Crystal; Symmetry; System; Functional; Remark; Result
α-cristobalite SiO2(101) slab with single (Q3) silanols at a coverage of 4.9 nm⁻²; -; "S atom (in Cl2HHfS; bonded to H and Hf; accepting an H bond from O) of the adsorbed product of the step O-HfCl3* + H2S → O-HfCl2(SH)* + HCl (earlier: HfCl4 binds at O-H and loses Cl as HCl), coverage 0.61 per nm²"; PBEsol ΔSCF on r2SCAN+rVV10 geometries; "its lab check passed, but had no case like this; the product may have lower forms"; S 2p3/2 core ionization energy (relative to the vacuum level of the surface with no adsorbate, calibrated using one experimental peak) 167.99 eV
amorphous Ga-Zn-O with Ga:Zn = 1:5; -; "O atom (bonded to 1 Ga and 2 Zn; 2.95 Å from the defect) at interstitial H (charge -1; as H on metal; nearest metals Zn at 1.6 Å, Zn at 1.8 Å, Zn at 1.9 Å, Zn at 3.3 Å and Zn at 3.4 Å)"; HSE06 on r2SCAN geometries; "such values missed their lab check; a learned potential made the glass; usually not the lowest form at this charge"; ¹⁷O quadrupolar coupling constant C_Q 5.25 MHz
BF3 adsorbed on F-terminated Si(100)-(2×1) with one F per dimer atom; -; coverage 0.85 per nm², intact; r2SCAN+rVV10; -; "surface deformation energy 0.07 eV; adsorbate distortion energy 0.02 eV; adsorbate-surface interaction energy relative to the deformed fragments -0.52 eV; nonlocal correlation contribution to the adsorption energy (dispersion) -0.22 eV; change in zero-point energy upon adsorption 0.02 eV; largest harmonic wavenumber of the adsorbed species 1485 cm⁻¹"
pair of neutral V and Re atoms in vacuum; -; lowest electronic state found, relative to the separate atoms; scalar-relativistic MP2; not checked against measurements; "interaction potential at an internuclear distance of 0.8 Å 366.5 eV; interaction potential at an internuclear distance of 0.9 Å 207.5 eV"
4-formula-unit SrTiO3 perovskite supercell with 3 Ba substituted for Sr; -; lowest arrangement found, (111) film at -2% biaxial strain, space group Pm, pseudocubic axes a ≤ b ≤ c, single domain at 0 K and fixed strain; PBEsol; "the same calculation in r2SCAN+rVV10 missed its lab check; functionals disagree over twofold along one direction; functionals disagree on how polar it is; for one orientation of the dopants; the cell is polar, so this may be a frozen ferroelectric's response; omits the quantum motion that keeps real SrTiO3 non-polar"; "directionally averaged static relative permittivity εr 101; out-of-plane ε(0) 81.3; static relative permittivity along the a axis 106; b-axis static dielectric constant 99.0; static permittivity εc 99.0"
pair of neutral Mn and Ga atoms in vacuum; -; lowest electronic state found, spin-unrestricted; scalar-relativistic r2SCAN; -; "⟨S²⟩(R = 2 Å) 6.85; ⟨S²⟩(R = 2.2 Å) 6.67"
hydroxylated α-Al2O3(0001) surface with 15.3 bridging OH groups per nm²; -; "band of the bend of OH bonded to two Al (the highest in wavenumber of 3 such; 5 modes per cell) at the reacting site before the step O-H* + MoCl5 → O-MoCl4* + HCl, 1.4 nm² cell"; PBEsol; not checked against measurements; out-of-plane IR intensity per cell 54 km/mol
a-In–Ga–Zn–O with cation ratio In:Ga:Zn = 3:2:1; -; In atom (bonded to 6 O at 2.12 to 2.27 Å), defect-free, quenched sample 2; HSE06 on r2SCAN geometries; "such values missed their lab check, which had only other elements; a learned potential made the glass"; ¹¹⁵In NQCC (C_Q) 165 MHz
polar Pca2₁ phase of Hf0.5Zr0.5O2 with 12.5 cat.% Gd and 12.5 cat.% Ta; -; stress-free, one quasi-random Hf12Zr12Gd4Ta4O64 cell, uniform polarization reversal with the polar and spacer layers swapping roles; PBEsol; "not checked against measurements; another path to the same state is lower"; ferroelectric switching barrier 70.4 meV per formula unit
neutral loss of C2H4 on electron ionization of gaseous Ni(C2H4)(CO) (products: Ni(CO)⁺ + C2H4 + 2 e⁻); -; -; ωB97M-V//ωB97X-D3(BJ); "not checked against measurements; unsure, as CCSD(T) disagrees"; thermodynamic threshold energy at 0 K 8.68 eV
SiH4 on clean Pd(111); -; coverage 0.95 per nm², reacted: split into SiH (on Pd) and 3 × H (on Pd), 3 Si-H bonds opened; rev-vdW-DF2; -; d_min(Si_ads-Pd_surf) 2.24 angstrom
aqueous hydrolysis of [B(OH)3-F]⁻ at its B–F bond with the help of HF; -; 3 further explicit waters, etchant at 1 mol/L, a second alternative to the lowest path found, dissociative path; ωB97M-V/SMD//B3LYP-D4; this method missed its lab check; Gibbs free energy barrier at 25 °C (largest rise from the reactants or any preceding minimum) 37.4 kJ/mol
polar orthorhombic Hf0.5Zr0.5O2 (space group 29) with a cation-site Ce fraction of 3.12%; -; stress-free, one quasi-random Zr16Hf15CeO64 cell; LDA; not checked against measurements; "bulk modulus (Voigt–Reuss–Hill average) 230 GPa; Hill average of the shear modulus, μH 112 GPa"
gas-phase dissociative ionization e⁻ + IrCp(thf) → Ir(thf)⁺ (rearranged) + Cp + 2 e⁻; -; thf: tetrahydrofuran; ωB97M-V//ωB97X-D3(BJ); "not checked against measurements; a ground state's spin is unsure"; thermodynamic threshold energy at 0 K 8.86 eV
reaction Rh(cod)(Cp)* → Rh(cyclo[CCH2CH2CHCHCH2CH2CH])(Cp)* + H* on Rh(211); -; cod: 1,5-cyclooctadiene; harmonic transition-state theory on RPBE//rev-vdW-DF2; the reactant is unbound in this method, so this means little; "decadic logarithm of the forward rate coefficient in s⁻¹ at 200 °C 10.1; decadic logarithm of the forward rate coefficient in s⁻¹ at 300 °C 10.7; decadic logarithm of the forward rate coefficient in s⁻¹ at 400 °C 11.0"
Si–Ge bond-breaking reaction of water with Si(GeH3)(OH)2-GeH3 (a cluster mimicking SiGe) promoted by aqueous ethane-1,2-diamine; -; 3 further explicit waters, etchant at 1 mol/L, associative path; ωB97M-V/SMD//B3LYP-D4; this method missed its lab check; "Eel(reactant complex) − Eel(separated reactants) -63.3 kJ/mol; electronic energy of the first transition state (Si–O bond formation with hydrogen transfer) with respect to the isolated reactants -22.7 kJ/mol; electronic energy of adduct IM1 with respect to the separated reactants -46.9 kJ/mol; electronic energy of TS2 (Si-Ge bond cleavage and H transfer) relative to the separated reactants -43.2 kJ/mol; electronic energy of IM2 (bond cleaved, new group attached to the centre) with respect to the isolated reactants -90.2 kJ/mol; E_elec(TS3, H transfer) − ΣE_elec(isolated reactants) -56.8 kJ/mol"
amorphous InGaZnO4 of low density (5.53 g/cm³); -; "Ga atom (bonded to 5 O; 3.85 Å from the defect) at an O vacancy holding one H (charge -1; as H on metal; the missing O was bonded to 1 In, 1 Ga and 2 Zn; nearest metals Zn at 1.9 Å, Ga at 1.9 Å, In at 2.3 Å, Zn at 2.4 Å and Ga at 3.5 Å)"; r2SCAN; "such values missed their lab check; a learned potential made the glass; it may ionize in a larger cell; metals trap two of the electrons, and in HSE06 such forms are almost never as stable as charge +1"; "quadrupole interaction constant C_Q of the ⁷¹Ga nucleus 8.5 MHz; asymmetry parameter η of the electric field gradient tensor 0.22"
rutile TiO2 with 1 Al for Ti and 1 Ta for Ti in 8 formula units; -; lowest arrangement found, (110) film at 0% biaxial strain, space group Cm, the ideal rutile cell's axes a ≤ b, single domain at 0 K and fixed strain; LDA; "the same calculation in r2SCAN+rVV10 missed its lab check; for one orientation of the dopants; seems to include a switch that may be irreversible; the cell is polar, so this may be a frozen ferroelectric's response; r2SCAN+rVV10 missed a lab check of how strain shifts anatase's soft mode; undoped rutile TiO2 comes out much too soft"; "polarisation response to a 1 MV/cm field normal to the film, in the more polarisable sense 21.26 μC cm⁻²; out-of-plane energy storage density at 1 MV/cm (softer polarity) 5.76 J/cm³"
OH-terminated amorphous HfO2 (6.7 OH nm⁻²); -; "reaction O-H* + Hf(NMe2)4 → O-Hf(NMe2)3* + HNMe2 (Hf(NMe2)4 = tetrakis(dimethylamido)hafnium) at a full inhibitor layer of benzenethiol (bound by PhSH + OH* → C6H5S* + H2O; 4.2 per nm²), 1.19 nm² cell"; rev-vdW-DF2//r2SCAN+rVV10; "not checked against measurements; from a constrained structure, not a true saddle; one patch of a glass that a learned potential made"; "transition-state energy relative to the separated reactants 2.47 eV; transition-state energy relative to the adsorbed state 3.16 eV; ΔE‡ shift of the TS level by the inhibitor (inhibited − uninhibited, best site on each) 4.14 eV"
CaMgPd; Pnma; r2SCAN structure, axes b < a < c; HSE06 + Boltzmann transport with a constant mean free path; the same calculation in r2SCAN missed its lab check; "Hall carrier density at 295 K from the absolute value of the average Hall coefficient 6.93 ×10²² cm⁻³; Hall mobility per nm of mean free path at 295 K 0.573 cm²/(V s)"
hydroxylated (-111) surface of monoclinic ZrO2, with 4.5 bridging OH groups per nm²; -; reaction Hf(NO3)4 → Hf(NO3)3* + NO3*, 1.33 nm² cell; rev-vdW-DF2//r2SCAN+rVV10; "r2SCAN+rVV10 missed its lab check on barriers; a higher saddle may lie on the way"; transition-state energy relative to the separated reactants -2.36 eV
SiN* decomposition to N* and Si* over the silicon-terminated (111) facet of C54 TiSi2; -; -; harmonic transition-state theory on r2SCAN+rVV10//rev-vdW-DF2; the same calculation in rev-vdW-DF2 missed its lab check on barriers; "decadic logarithm of the forward rate coefficient in s⁻¹ at 200 °C 6.0; decadic logarithm of the forward rate coefficient in s⁻¹ at 300 °C 7.2; decadic logarithm of the forward rate coefficient in s⁻¹ at 400 °C 8.0"
β-Si3N4 (0001) with surface densities of 6.0 nm⁻² for NH2 and 6.0 nm⁻² for NH; -; "surface N atom (bonded to H and Si, and to Si of the adsorbate; donating an H bond to N; level with the adsorbate-free surface's top heavy atom) beside the adsorbed product of the step N-H* + SiH2Cl2 → N-SiH2Cl* + HCl, coverage 0.67 per nm²"; r2SCAN on r2SCAN+rVV10 geometries; the product may have lower forms; "ground-state partial charge on N from Bader analysis -2.03 e; Bader charge on core-ionised N, counting the hole's positive charge -1.60 e"
a-In–Ga–Zn–O with cation ratio In:Ga:Zn = 5:1:6; -; "Ga atom (with a share of the trapped electrons; neighbours O at 1.81 and 1.87 Å; nearest metal In at 2.80 Å; 2.3 Å from the defect) at an O vacancy holding one H (charge -1; as H on metal; the missing O was bonded to 1 In, 1 Ga and 2 Zn; nearest metals Zn at 2.0 Å, In at 2.1 Å, Zn at 2.3 Å, Ga at 2.4 Å and Zn at 2.9 Å)"; r2SCAN; "not checked against measurements; a learned potential made the glass; it may ionize in a larger cell; metals trap two of the electrons, and in HSE06 such forms are almost never as stable as charge +1; without the cell's charged background, about 0.2 eV higher per unit of positive charge; with the core hole its sign may differ"; "Ga 1s XPS binding energy shift (initial-state approximation) referenced to the mean of all Ga sites in the defect-free film 0.48 eV; change in the atom's initial-state Ga 1s binding energy on introducing the defect 0.68 eV"
amorphous In-Ga-Zn oxide (In:Ga:Zn = 2:1:2); -; O atom (bonded to 2 In and 1 Ga at 1.81 to 2.10 Å), defect-free, quenched sample 4; r2SCAN with semicore states; "such values missed their lab check; a learned potential made the glass"; ¹⁷O quadrupolar coupling constant C_Q 5.29 MHz
transition state of the gas-phase protolysis Pt(MeCp)(CH3)3 + CH3CH(CH3)OH → Pt(CH3CH(CH3)O)(MeCp)(CH3)2 + CH4; -; singlet path; ωB97X-D3(BJ); -; "breaking platinum–carbon bond distance 2.33 angstrom; Mayer bond order of the breaking Pt–C bond 0.44; breaking hydrogen–oxygen bond distance 1.32 angstrom; Mayer bond order of the breaking H–O bond 0.34; distance between the Pt and O atoms of the bond being made 2.16 angstrom; Mayer's bond order for the nascent platinum-oxygen bond 0.35"
amorphous Ga-Zn-O with Ga:Zn = 5:1; -; O atom (bonded to 1 Ga and 2 Zn at 1.83 to 1.92 Å), defect-free, quenched sample 2; r2SCAN; "such values missed their lab check; a learned potential made the glass"; "¹⁷O quadrupolar coupling constant C_Q 4.34 MHz; asymmetry parameter η of the electric field gradient tensor 0.70"
w-AlN:B with B at 4.17% of cation sites; -; (0001) film at +3% biaxial strain, one quasi-random Al46B2N48 cell; PBEsol; not checked against measurements; longitudinal wave velocity along the c axis at constant electric displacement 10.19 km/s
Ti(NH2)I2* → Ti(NH2)I* + I* on N/Ti-terminated TiN(100); -; -; optB88-vdW//rev-vdW-DF2; this method puts whole depositions too far uphill; reaction energy relative to isolated adsorbed species, without coadsorbate interactions 0.54 eV
monoclinic ZrO2(010) between TiN(001) electrodes with 5.5 more O per nm²; -; "O atom (bonded to 1 Ti at 1.77 Å and 1 Zr at 1.99 Å with an angle of 143°; 3.9 Å from the defect's centre; 1.8 Å into the monoclinic ZrO2(010) from the electrode's outer plane) at Al on Zr's site (3.4 Å into the monoclinic ZrO2(010) from the electrode's outer plane) in a stack"; LAK ΔSCF on r2SCAN geometries; "atoms' shifts narrowly missed their lab check; one small model of the interface; includes a wider rearrangement of the stack; atoms move off their sites; the shift's zero is unsure by a few tenths of an eV"; O 1s binding energy shift referenced to the average in defect-free monoclinic ZrO2(010) at 3–5.5 Å from the metal -0.85 eV
bare NiAl(110); -; N atom (bonded to 2 C and Hf, and to Al of the surface) of intact adsorbed HfCp(NMe2)3, coverage 1.08 per nm²; r2SCAN+rVV10; -; "distance from N to its nearest bonded C neighbour 1.48 angstrom; length of the longest nitrogen–carbon bond 1.49 angstrom; d_N-Hf 2.28 angstrom; adsorbate–surface N–Al bond length 2.09 angstrom; height above the topmost non-hydrogen atom of the adsorbate-free surface 2.6 angstrom"
the aqueous conversion of [Co(C2H7NO)(H2O)4]³⁺ (octahedral, singlet, ligand bound by 1 alcohol OH and 1 amine N, protonated at coordinated alcohol O) to [Co(C2H7NO)(H2O)5]³⁺ (octahedral, quintet, ligand bound by 1 alcohol O, protonated at amine N); -; "balanced by liquid water; ligand, in any protonation state: ethanolamine"; LC-ωPBE-D3(BJ)/SMD//B3LYP-D4 with no outer waters; not checked against measurements; standard free energy change ΔG° at 25 °C 20.6 kJ/mol